Simulation summary

With r²SCAN, we obtain for AgKH2 (R3m) a V/N of 14 A^3/atom.